cubic Cu (Fm-3m), lead impurity atom on the (100) facet, on unreconstructed stepped (9 -1 1) with 11.4 Å terraces and step edges parallel to [011], one Pb every 7.6 Å along the step direction
functional: r²SCAN+rVV10 on rescaled PBEsol geometries
remark: not checked against measurements
energetic preference for the best step site over the best terrace site (positive for accumulation at steps): 0.10 eV
change in step formation energy per unit length when Pb moves from a terrace site to a step site: -13 meV/Å
log₁₀(θ_step/θ_terrace) for the most favorable step and terrace sites in the dilute Boltzmann limit at 25 °C: 1.6
log₁₀(θ_step/θ_terrace) for the most favorable step and terrace sites in the dilute Boltzmann limit at 200 °C: 1.0
log₁₀(θ_step/θ_terrace) for the most favorable step and terrace sites in the dilute Boltzmann limit at 400 °C: 0.7

hexagonal Ru (P6_3/mmc), adsorbed O* on the (0001) facet, unreconstructed, B-type step (close-packed, triangular microfacet) on the vicinal (01-19) surface, mean terrace width 10.5 Å, alternating A and B steps, one O per 8.1 Å of step edge
functional: RPBE on rescaled PBEsol geometries
remark: not checked against measurements
energetic preference for the best step site over the best terrace site (positive for accumulation at steps): 0.19 eV
change in step formation energy per unit length when O moves from a terrace site to a step site: -24 meV/Å
log₁₀(θ_step/θ_terrace) for the most favorable step and terrace sites in the dilute Boltzmann limit at 25 °C: 3.3
log₁₀(θ_step/θ_terrace) for the most favorable step and terrace sites in the dilute Boltzmann limit at 200 °C: 2.1
log₁₀(θ_step/θ_terrace) for the most favorable step and terrace sites in the dilute Boltzmann limit at 400 °C: 1.4

Ni (Fm-3m), solute Cd on the (100) surface, unreconstructed, with the step along [011], on the vicinal (9 -1 1) surface with terraces 11.0 Å wide, one Cd per 7.3 Å of step
functional: GGA-PBEsol
remark: not checked against measurements
energetic preference for the best step site over the best terrace site (positive for accumulation at steps): 0.10 eV
change in step formation energy per unit length when Cd moves from a terrace site to a step site: -13 meV/Å
log₁₀(θ_step/θ_terrace) for the most favorable step and terrace sites in the dilute Boltzmann limit at 25 °C: 1.6
log₁₀(θ_step/θ_terrace) for the most favorable step and terrace sites in the dilute Boltzmann limit at 200 °C: 1.0
log₁₀(θ_step/θ_terrace) for the most favorable step and terrace sites in the dilute Boltzmann limit at 400 °C: 0.7

Mo (Im-3m), adsorbed atomic F on the (110) surface, unreconstructed, with the step along [1-11], on the vicinal (5 4 -1) surface with terraces 11.5 Å wide, one F per 8.1 Å of step
functional: r²SCAN+rVV10 on rescaled PBEsol geometries
remark: not checked against measurements
energetic preference for the best step site over the best terrace site (positive for accumulation at steps): 0.66 eV
change in step formation energy per unit length when F moves from a terrace site to a step site: -81 meV/Å
log₁₀(θ_step/θ_terrace) for the most favorable step and terrace sites in the dilute Boltzmann limit at 25 °C: 11.2
log₁₀(θ_step/θ_terrace) for the most favorable step and terrace sites in the dilute Boltzmann limit at 200 °C: 7.1
log₁₀(θ_step/θ_terrace) for the most favorable step and terrace sites in the dilute Boltzmann limit at 400 °C: 5.0

cubic Rh (Fm-3m), nickel impurity atom on the (111) facet, (332) vicinal, no reconstruction, step B (close-packed, triangular microfacet), 12.3 Å terraces, 1 Ni/8.0 Å of step
functional: GGA-PBEsol
remark: not checked against measurements
energetic preference for the best step site over the best terrace site (positive for accumulation at steps): 0.16 eV
change in step formation energy per unit length when Ni moves from a terrace site to a step site: -20 meV/Å
log₁₀(θ_step/θ_terrace) for the most favorable step and terrace sites in the dilute Boltzmann limit at 25 °C: 2.7
log₁₀(θ_step/θ_terrace) for the most favorable step and terrace sites in the dilute Boltzmann limit at 200 °C: 1.7
log₁₀(θ_step/θ_terrace) for the most favorable step and terrace sites in the dilute Boltzmann limit at 400 °C: 1.2

cubic Pd (Fm-3m), indium impurity atom on the (111) facet, close-packed, square-faceted A steps separated by 13.4 Å terraces on unreconstructed vicinal (557), one In for every 8.2 Å of step
functional: RPBE on rescaled PBEsol geometries
remark: not checked against measurements; the binding is too near zero to tell its sign
energetic preference for the best step site over the best terrace site (positive for accumulation at steps): -0.04 eV
change in step formation energy per unit length when In moves from a terrace site to a step site: 5 meV/Å
log₁₀(θ_step/θ_terrace) for the most favorable step and terrace sites in the dilute Boltzmann limit at 25 °C: -0.7
log₁₀(θ_step/θ_terrace) for the most favorable step and terrace sites in the dilute Boltzmann limit at 200 °C: -0.4
log₁₀(θ_step/θ_terrace) for the most favorable step and terrace sites in the dilute Boltzmann limit at 400 °C: -0.3

cubic Pt (Fm-3m), adsorbed O* on the (111) facet, (332) vicinal, no reconstruction, step B (close-packed, triangular microfacet), 12.8 Å terraces, 1 O/8.3 Å of step
functional: GGA-PBEsol
remark: not checked against measurements
energetic preference for the best step site over the best terrace site (positive for accumulation at steps): 0.27 eV
change in step formation energy per unit length when O moves from a terrace site to a step site: -32 meV/Å
log₁₀(θ_step/θ_terrace) for the most favorable step and terrace sites in the dilute Boltzmann limit at 25 °C: 4.5
log₁₀(θ_step/θ_terrace) for the most favorable step and terrace sites in the dilute Boltzmann limit at 200 °C: 2.9
log₁₀(θ_step/θ_terrace) for the most favorable step and terrace sites in the dilute Boltzmann limit at 400 °C: 2.0